First-principles data

1. NaCa₂Ga₂N₂F in I4/mmm, spin-orbit: if heavy: phonons alone in r2SCAN, at 300 K phonon-limited electrical resistivity at 300 K (r2SCAN, including any spin-orbit correction) 16.68 uOhm cm, r2SCAN electron mean free path at 300 K, including any spin-orbit correction 20.2 nm
2. Mg2InN in P-3m1, spin-orbit: if heavy: phonons alone in r2SCAN, at 300 K phonon-limited electrical resistivity at 300 K (r2SCAN, including any spin-orbit correction) 22.93 uOhm cm, r2SCAN electron mean free path at 300 K, including any spin-orbit correction 7.6 nm
3. Y4GaSe3 in I4/mmm, spin-orbit: if heavy: phonons alone in r2SCAN, at 300 K phonon-limited electrical resistivity at 300 K (r2SCAN, including any spin-orbit correction) 26.86 uOhm cm, r2SCAN electron mean free path at 300 K, including any spin-orbit correction 11.9 nm
4. Ti₃AlC₂ (titanium aluminium carbide 312) in P6₃/mmc, spin-orbit: if heavy: phonons alone in r2SCAN, at 300 K phonon-limited electrical resistivity at 300 K (r2SCAN, including any spin-orbit correction) 16.92 uOhm cm, r2SCAN electron mean free path at 300 K, including any spin-orbit correction 12.2 nm
5. YCuZn₁₂ in Fm3̄c, spin-orbit: if heavy: phonons alone in r2SCAN, at 300 K phonon-limited electrical resistivity at 300 K (r2SCAN, including any spin-orbit correction) 16.95 uOhm cm, r2SCAN electron mean free path at 300 K, including any spin-orbit correction 19.6 nm
6. Mg₂NiZnGeSi in Pmm2, spin-orbit: if heavy: phonons alone in r2SCAN, at 300 K phonon-limited electrical resistivity at 300 K (r2SCAN, including any spin-orbit correction) 11.03 uOhm cm, r2SCAN electron mean free path at 300 K, including any spin-orbit correction 12.9 nm
7. La2AsTe in R-3m, spin-orbit: if heavy: the Boltzmann equation for a metal (on r2SCAN's electron-phonon coupling, with PBEsol's spin-orbit correction) phonon-limited electrical resistivity at 300 K (r2SCAN, including any spin-orbit correction) 29.14 uOhm cm, lowest principal value of ρe-ph at 300 K from r2SCAN with any correction for spin-orbit interaction 26.65 uOhm cm, resistivity along the most resistive direction divided by that along the least resistive (r²SCAN, any spin-orbit correction included) 1.35, r2SCAN electron mean free path at 300 K, including any spin-orbit correction 8.2 nm, τ_Drude(300 K) 13.3 fs, r2SCAN resistivity of a square wire of width 8 nm at 300 K, including any spin-orbit correction 53.0 uOhm cm
8. Pt2Mo-type MoNi₂, spin-orbit: if heavy: phonons alone in r2SCAN, at 300 K phonon-limited electrical resistivity at 300 K (r2SCAN, including any spin-orbit correction) 16.05 uOhm cm, r2SCAN electron mean free path at 300 K, including any spin-orbit correction 5.8 nm
9. RaBa₄Nb₂O₉ in I4mm, spin-orbit: if heavy: the Boltzmann equation for a metal (on r2SCAN's electron-phonon coupling, with PBEsol's spin-orbit correction) phonon-limited electrical resistivity at 300 K (r2SCAN, including any spin-orbit correction) 31.18 uOhm cm, electrical resistivity due to phonon scattering at 300 K along the least resistive direction 20.81 uOhm cm, electrical resistivity anisotropy ratio (max/min) 494.75, r2SCAN electron mean free path at 300 K, including any spin-orbit correction 11.4 nm, electron transport relaxation time τtr at 300 K (Drude model, r2SCAN, incl. any SOC correction) 21.2 fs, r2SCAN resistivity of a square wire of width 8 nm at 300 K, including any spin-orbit correction 33.0 uOhm cm
10. Ca4Sc3N5 in R-3m, spin-orbit: if heavy: phonons alone in r2SCAN, at 300 K phonon-limited electrical resistivity at 300 K (r2SCAN, including any spin-orbit correction) 6.07 uOhm cm, r2SCAN electron mean free path at 300 K, including any spin-orbit correction 82.0 nm
11. Ti₂GeSi₃ in C2, spin-orbit: if heavy: phonons alone in r2SCAN, at 300 K phonon-limited electrical resistivity at 300 K (r2SCAN, including any spin-orbit correction) 12.38 uOhm cm, r2SCAN electron mean free path at 300 K, including any spin-orbit correction 11.3 nm
12. TiP-type hafnium monophosphide in P6₃/mmc, spin-orbit: if heavy: the Boltzmann equation for a metal (on r2SCAN's electron-phonon coupling, with PBEsol's spin-orbit correction) phonon-limited electrical resistivity at 300 K (r2SCAN, including any spin-orbit correction) 32.62 uOhm cm, lowest principal value of ρe-ph at 300 K from r2SCAN with any correction for spin-orbit interaction 27.69 uOhm cm, resistivity along the most resistive direction divided by that along the least resistive (r²SCAN, any spin-orbit correction included) 1.83, r2SCAN electron mean free path at 300 K, including any spin-orbit correction 9.5 nm, electron transport relaxation time τtr at 300 K (Drude model, r2SCAN, incl. any SOC correction) 16.2 fs, resistivity of a square wire of width 8 nm at 300 K 48.4 uOhm cm
13. Ti₂ZnAl₃ in Cmmm, spin-orbit: if heavy: phonons alone in r2SCAN, at 300 K phonon-limited electrical resistivity at 300 K (r2SCAN, including any spin-orbit correction) 14.68 uOhm cm, r2SCAN electron mean free path at 300 K, including any spin-orbit correction 10.4 nm
14. Pd₃Ag₂Zn in P4/mmm, spin-orbit: if heavy: phonons alone in r2SCAN, at 300 K phonon-limited electrical resistivity at 300 K (r2SCAN, including any spin-orbit correction) 2.66 uOhm cm, r2SCAN electron mean free path at 300 K, including any spin-orbit correction 47.2 nm
15. AcMgCdAl2 in I-4m2, spin-orbit: if heavy: the Boltzmann equation for a metal (on r2SCAN's electron-phonon coupling, with PBEsol's spin-orbit correction) phonon-limited electrical resistivity at 300 K (r2SCAN, including any spin-orbit correction) 16.34 uOhm cm, lowest principal value of ρe-ph at 300 K from r2SCAN with any correction for spin-orbit interaction 13.95 uOhm cm, resistivity along the most resistive direction divided by that along the least resistive (r²SCAN, any spin-orbit correction included) 1.78, r2SCAN electron mean free path at 300 K, including any spin-orbit correction 16.0 nm, τ_Drude(300 K) 19.5 fs, r2SCAN resistivity of a square wire of width 8 nm at 300 K, including any spin-orbit correction 43.7 uOhm cm
16. Pd2Zn in I4/mmm, spin-orbit: if heavy: phonons alone in r2SCAN, at 300 K phonon-limited electrical resistivity at 300 K (r2SCAN, including any spin-orbit correction) 2.73 uOhm cm, r2SCAN electron mean free path at 300 K, including any spin-orbit correction 37.9 nm